Mg2MnO3 [C2/m, #12], Li on the Mg site, site fraction 1/8 / PBEsol / total spin moment m_s of the cell 1 μB / largest on-site spin moment 4.144 μB
Mg3BN3 [P4/mmm, #123], Pb on the B site, site fraction 1/8 / LDA (remark: doubtful) / total spin moment m_s of the cell 0.340 μB / largest on-site spin moment 0.110 μB
alpha-Cu3V2O8, Sn on the vanadium site, site fraction 1/4 / r2SCAN+rVV10 / total spin moment m_s of the cell 5 μB / largest on-site spin moment 0.696 μB
CuC2NH2Br, Te substituting for Br in a sheet, 25% Te / MGGAC (remark: doubtful) / total spin moment m_s of the cell 1 μB
BaLa2ZnO5 [I4/mcm, #140], Au on the Zn site, site fraction 1/4 / r2SCAN / total spin moment m_s of the cell 1 μB / largest on-site spin moment 0.247 μB
K2ThF6 [P-62m, #189], O on the F site (10-fold site), 8.33% O doping / r2SCAN / total spin moment m_s of the cell 1 μB / largest on-site spin moment 0.900 μB
Ba3OS2 [P-3m1, #164], neutral vacancy on the Ba sublattice (next to 3 O and 3 S), simulation box of 24 atoms / AM05 (remark: doubtful: the moment doesn't fit the electron count, so bands are partly filled on this k-mesh) / total spin moment m_s of the cell 1.833 μB / largest on-site spin moment 0.257 μB
Ba2LaRuO6 [R-3], V substituting for Ru, 1 in 4 / r2SCAN+rVV10 (remark: not the ground state) / total spin moment m_s of the cell 9 μB / largest on-site spin moment 1.804 μB
CsTe [Pbam, #55], P on the Te site, site fraction 1/16 / PBEsol / total spin moment m_s of the cell 1 μB / largest on-site spin moment 0.363 μB
ordered Mg0.75Hg0.25Te [P-43m, #215], Ga on the Hg site, site fraction 1/4 / SOGGA11 (remark: doubtful) / total spin moment m_s of the cell 0.487 μB / largest on-site spin moment 0.101 μB
Ca2NH [Fd-3m, #227], neutral vacancy on the N sublattice, simulation box of 32 atoms / PBEsol (remark: doubtful: the moment doesn't fit the electron count, so bands are partly filled on this k-mesh) / total spin moment m_s of the cell 0.890 μB / largest on-site spin moment 0.018 μB
BaNi4O8 [R-3m, #166], W on the Ni site (site 1 of 2), 6.25% W doping / r2SCAN / total spin moment m_s of the cell 10 μB / largest on-site spin moment 1.006 μB
high-pressure clinoenstatite (MgSiO3) [C2/c, #15], Sb on the Si site, site fraction 1/12 / PBEsol / total spin moment m_s of the cell 1 μB / largest on-site spin moment 0.201 μB
Cs5CuBi2 [R-3m, #166], neutral vacancy on the Bi sublattice, simulation box of 32 atoms / optB88-vdW (remark: doubtful) / total spin moment m_s of the cell 0.097 μB / largest on-site spin moment 0.009 μB
Cs2NiP2S6 [P21/c, #14], neutral S-on-P antisite, simulation box of 44 atoms / r2SCAN / total spin moment m_s of the cell 7 μB / largest on-site spin moment 1.454 μB
Na2Nb2Se3S [P3m1], neutral Na vacancy (next to 3 S and 3 Se), 32-atom cell / r2SCAN+rVV10 (remark: doubtful) / total spin moment m_s of the cell 0.500 μB / largest on-site spin moment 0.056 μB
MgLaCuP2 [P3m1, #156], Sb on the Mg site, site fraction 1/6 / revPBE0 (remark: doubtful) / total spin moment m_s of the cell 0.500 μB / largest on-site spin moment 0.036 μB
Fr2LaAgBr6 [Fm-3m, #225], Se on the Br site, site fraction 1/18 / r2SCAN / total spin moment m_s of the cell 1 μB / largest on-site spin moment 0.341 μB
Mn5Fe3 [Cmmm, #65], neutral vacancy on the Fe sublattice (next to 4 Fe and 8 Mn), simulation box of 32 atoms / HSEsol (remark: doubtful: the result may owe much to the strain of another method's geometry) / total spin moment m_s of the cell 107.3 μB / largest on-site spin moment 3.837 μB
VOF2 [Pnn2, #34], Mn on the vanadium site, site fraction 1/8 / LDA+U / total spin moment m_s of the cell 10 μB / largest on-site spin moment 3.719 μB
Na2CdPbO4 [P2/m, #10], Bi on the Pb site, site fraction 1/4 / MS-B86bl / total spin moment m_s of the cell 0.944 μB / largest on-site spin moment 0.166 μB
BaMgLa2O5 [Immm, #71], neutral vacancy on the Ba sublattice, simulation box of 45 atoms / r2SCAN / total spin moment m_s of the cell 2 μB / largest on-site spin moment 0.124 μB
NbFe2 [Fd-3m], Cu substituting for Fe, 1 in 16 / HSEsol (remark: doubtful) / total spin moment m_s of the cell 36.16 μB
YSc5InN7 [R3m], Pb substituting for Sc (site 2 of 5), 1 in 15 / r2SCAN+rVV10 / total spin moment m_s of the cell 1 μB / largest on-site spin moment 0.198 μB
AgNCO [P21/m], Mn substituting for Ag, 1 in 8 / N12 / total spin moment m_s of the cell 4 μB / largest on-site spin moment 3.765 μB
Sr3Sn2O7 [Cmcm, #63], Au on the Sn site, site fraction 1/4 / r2SCAN+D3(BJ) (remark: doubtful) / total spin moment m_s of the cell 0.375 μB / largest on-site spin moment 0.164 μB
BaCa2P2 [P-3m1, #164], neutral vacancy on the Ba sublattice, simulation box of 45 atoms / r2SCAN+D3(BJ)-ATM / total spin moment m_s of the cell 1.999 μB / largest on-site spin moment 0.180 μB
SrMoO4 [P21/c, #14], Ta on the Mo site, site fraction 1/4 / AM05 / total spin moment m_s of the cell 1 μB / largest on-site spin moment 0.557 μB
Y2C3N6 [C2/m, #12], Cd on the Y site, site fraction 1/8 / r2SCAN / total spin moment m_s of the cell 1 μB / largest on-site spin moment 0.132 μB
InAlS3 [P63/mmc, #194], neutral In self-interstitial, simulation box of 30 atoms / LDA (remark: doubtful) / total spin moment m_s of the cell 0.010 μB / largest on-site spin moment 0.000 μB
Co3AsO8 [R-3m], neutral As interstitial, 48-atom cell / HSE06 / total spin moment m_s of the cell 7 μB / largest on-site spin moment 2.539 μB
GeSiN2O [Pc], F substituting for O (next to 1 Ge and 1 Si), 1 in 8 / PBEsol / total spin moment m_s of the cell 1 μB / largest on-site spin moment 0.179 μB